Simulation summary

Q: What does r2SCAN meta-GGA give for In6Ga in C2/m?
A: The In 5s orbital occupancy per atom is 1.2, the In 5s-band center vs. E_F (occupied states) is -4.78 eV, the In 5p orbital occupancy per atom is 1.7, the In 5p-band center vs. E_F (occupied states) is -3.42 eV, the Ga 4s orbital occupancy per atom is 1.3 and the Ga 4s-band center vs. E_F (occupied states) is -5.50 eV.

Task: estimate the r2SCAN+rVV10 result for C40H28MnN2O6 in P-1.
Answer: N 2p orbital occupancy per atom 3.2, normalized first moment of the occupied N 2p projected density of states about the VBM -5.52 eV, H 1s orbital occupancy per atom 0.6, normalized first moment of the occupied H 1s projected density of states about the VBM -7.27 eV, Mn 3d orbital occupancy per atom 5.2 and normalized first moment of the occupied Mn 3d projected density of states about the VBM -1.89 eV

Task: estimate the r2SCAN meta-GGA result for Ti6GaSb2 in P-62m.
Answer: Ti 3d orbital occupancy per atom 3.0, Ti 3d-band center vs. E_F (occupied states) -1.37 eV, Ga 4s orbital occupancy per atom 1.2, Ga 4s-band center vs. E_F (occupied states) -6.99 eV, Ga 4p orbital occupancy per atom 2.8 and Ga 4p-band center vs. E_F (occupied states) -2.32 eV

Task: estimate the r2SCAN meta-GGA result for ScNiIrSi2 in I-4m2.
Answer: Sc 3d orbital occupancy per atom 1.9, Sc 3d-band center vs. E_F (occupied states) -2.40 eV, Ni 3d orbital occupancy per atom 8.9, Ni 3d-band center vs. E_F (occupied states) -2.66 eV, Ir 5d orbital occupancy per atom 8.2 and Ir 5d-band center vs. E_F (occupied states) -3.98 eV

Q: What does r2SCAN meta-GGA give for CaAu5In2 in Immm?
A: The Au 5d orbital occupancy per atom is 9.7, the Au 5d-band center vs. E_F (occupied states) is -4.65 eV, the In 5s orbital occupancy per atom is 1.4, the In 5s-band center vs. E_F (occupied states) is -5.56 eV, the In 5p orbital occupancy per atom is 2.2 and the In 5p-band center vs. E_F (occupied states) is -3.45 eV.

Q: What does r2SCAN meta-GGA give for Tm2Ru3Ge5 in Ibam?
A: The Tm 5d orbital occupancy per atom is 2.1, the Tm 5d-band center vs. E_F (occupied states) is -3.08 eV, the Ru 4d orbital occupancy per atom is 7.5, the Ru 4d-band center vs. E_F (occupied states) is -2.70 eV, the Ge 4s orbital occupancy per atom is 1.3 and the Ge 4s-band center vs. E_F (occupied states) is -9.34 eV.

Q: What does r2SCAN meta-GGA give for Pd8Pt2Sn in C2/m?
A: The Sn 5p orbital occupancy per atom is 2.4 and the Sn 5p-band center vs. E_F (occupied states) is -4.27 eV.

Task: estimate the r2SCAN meta-GGA result for Mg3AgIn in Pm-3m.
Answer: Ag 4d orbital occupancy per atom 9.9, Ag 4d-band center vs. E_F (occupied states) -5.48 eV, In 5s orbital occupancy per atom 1.7, In 5s-band center vs. E_F (occupied states) -5.79 eV, In 5p orbital occupancy per atom 3.6 and In 5p-band center vs. E_F (occupied states) -2.71 eV

Task: estimate the r2SCAN meta-GGA result for Ca3Mg2In3 in Immm.
Answer: In 5s orbital occupancy per atom 1.6, In 5s-band center vs. E_F (occupied states) -5.31 eV, In 5p orbital occupancy per atom 3.2 and In 5p-band center vs. E_F (occupied states) -1.72 eV

Q: What does r2SCAN+rVV10 give for C10H16Cl5Cu3N4Se2 in C2/c?
A: The N 2p orbital occupancy per atom is 2.6, the normalized first moment of the occupied N 2p projected density of states about the VBM is -7.36 eV, the H 1s orbital occupancy per atom is 0.6, the normalized first moment of the occupied H 1s projected density of states about the VBM is -7.49 eV, the Cu 3d orbital occupancy per atom is 9.8 and the normalized first moment of the occupied Cu 3d projected density of states about the VBM is -1.09 eV.

Task: estimate the r2SCAN+rVV10 result for Cs2BeSnSe4 in Fddd.
Answer: Cs 5p orbital occupancy per atom 6.0, normalized first moment of the occupied Cs 5p projected density of states about the VBM -8.00 eV, Sn 5s orbital occupancy per atom 1.2, normalized first moment of the occupied Sn 5s projected density of states about the VBM -7.59 eV, Sn 5p orbital occupancy per atom 2.1 and Se 4p orbital occupancy per atom 4.7

Q: What does r2SCAN meta-GGA give for NaSrNb2O6F in I-4m2?
A: The Nb 4d orbital occupancy per atom is 2.5, the normalized first moment of the occupied Nb 4d projected density of states about the VBM is -3.79 eV, the O 2p orbital occupancy per atom is 4.9, the normalized first moment of the occupied O 2p projected density of states about the VBM is -2.39 eV, the F 2p orbital occupancy per atom is 5.7 and the normalized first moment of the occupied F 2p projected density of states about the VBM is -4.14 eV.

Q: What does r2SCAN+U give for Sr3Fe2TcO9 in C2/m?
A: The Fe 3d orbital occupancy per atom is 5.7, the Fe 3d-band center vs. E_F (occupied states) is -6.04 eV, the Tc 4d orbital occupancy per atom is 4.4, the Tc 4d-band center vs. E_F (occupied states) is -5.66 eV, the O 2p orbital occupancy per atom is 5.1 and the O 2p-band center vs. E_F (occupied states) is -3.41 eV.

Q: What does r2SCAN+U give for LiTlUBr6 in P-31c?
A: The Br 4p orbital occupancy per atom is 5.3 and the normalized first moment of the occupied Br 4p projected density of states about the VBM is -1.99 eV.

Q: What does r2SCAN+rVV10 give for C11H14N2O in C2/c?
A: The N 2p orbital occupancy per atom is 3.5 and the normalized first moment of the occupied N 2p projected density of states about the VBM is -2.95 eV.

Q: What does r2SCAN meta-GGA give for BaPd2SbP in I4/mmm?
A: The Ba 5p orbital occupancy per atom is 6.0, the Ba 5p-band center vs. E_F (occupied states) is -13.24 eV, the Pd 4d orbital occupancy per atom is 9.3, the Pd 4d-band center vs. E_F (occupied states) is -3.05 eV, the Sb 5s orbital occupancy per atom is 1.7 and the Sb 5s-band center vs. E_F (occupied states) is -9.46 eV.

Q: What does r2SCAN+rVV10 give for C14H14Cl2CoN4 in P21?
A: The Co 3d orbital occupancy per atom is 7.3, the normalized first moment of the occupied Co 3d projected density of states about the VBM is -1.98 eV, the C 2p orbital occupancy per atom is 2.8, the normalized first moment of the occupied C 2p projected density of states about the VBM is -5.30 eV, the N 2p orbital occupancy per atom is 3.2 and the normalized first moment of the occupied N 2p projected density of states about the VBM is -5.74 eV.

Task: estimate the r2SCAN+rVV10 result for Sn3O2F2 in Pnma.
Answer: Sn 5s orbital occupancy per atom 1.6, normalized first moment of the occupied Sn 5s projected density of states about the VBM -4.56 eV, Sn 5p orbital occupancy per atom 1.1, normalized first moment of the occupied Sn 5p projected density of states about the VBM -3.53 eV, O 2p orbital occupancy per atom 5.0 and normalized first moment of the occupied O 2p projected density of states about the VBM -4.46 eV

Q: What does r2SCAN+rVV10 give for C6H16GeI2P2 in P-1?
A: The Ge 4s orbital occupancy per atom is 1.8, the normalized first moment of the occupied Ge 4s projected density of states about the VBM is -6.19 eV, the Ge 4p orbital occupancy per atom is 2.2, the C 2p orbital occupancy per atom is 3.5, the P 3p orbital occupancy per atom is 2.8 and the H 1s orbital occupancy per atom is 0.6.

Q: What does r2SCAN meta-GGA give for Ir5Zn2GaB2 in P4/mbm?
A: The Ga 4p orbital occupancy per atom is 2.4, the Ga 4p-band center vs. E_F (occupied states) is -4.60 eV, the B 2p orbital occupancy per atom is 2.6 and the B 2p-band center vs. E_F (occupied states) is -5.55 eV.

Task: estimate the r2SCAN+rVV10 result for C6H18AsO6P3S6 in P-1.
Answer: S 3p orbital occupancy per atom 4.5 and normalized first moment of the occupied S 3p projected density of states about the VBM -1.79 eV

Task: estimate the r2SCAN+rVV10 result for PbGe2I6 in R-3m.
Answer: I 5p orbital occupancy per atom 5.2 and normalized first moment of the occupied I 5p projected density of states about the VBM -1.89 eV

Task: estimate the r2SCAN+rVV10 result for Na2CrHf2Te6 in C2/m.
Answer: Cr 3d orbital occupancy per atom 4.8, Cr 3d-band center vs. E_F (occupied states) -2.37 eV, Hf 5d orbital occupancy per atom 2.7, Te 5s orbital occupancy per atom 1.8, Te 5s-band center vs. E_F (occupied states) -11.76 eV and Te 5p orbital occupancy per atom 4.6

Task: estimate the r2SCAN meta-GGA result for Ag3Al4 in R3m.
Answer: Ag 4d orbital occupancy per atom 9.8, Ag 4d-band center vs. E_F (occupied states) -5.52 eV, Al 3p orbital occupancy per atom 2.2 and Al 3p-band center vs. E_F (occupied states) -4.31 eV